At the r²SCAN+rVV10 level, the band of the bend of OH bonded to Si (one mode per cell) at the reacting site after the step O-H* + HfCl4 → O-HfCl3* + HCl on Si(100)-(2×1) surface made up of H–Si–Si–OH dimers with all OH groups on one side of the row (cell area 1.2 nm²) (remark: not checked against measurements; this method's intensities are noisy on Si and Ge, and weak ones by twofold or more; the product may have lower forms) shows an infrared intensity (per cell, field normal to the surface) of 17 km/mol.

According to PBEsol, the band of the antisymmetric Si-H stretch of SiH2 bonded to I and O (one mode per cell) at the reacting site before the step O-SiH2I* + H2O → O-SiH2(OH)* + HI (earlier: SiH2I2 binds at O-H and loses I as HI) on α-cristobalite SiO2(101) with 4.9 single silanols per nm² (1.6 nm² cell) (remark: not checked against measurements; rough, from few k-points) has an infrared intensity (per cell, summed over both in-plane directions) of 66 km/mol.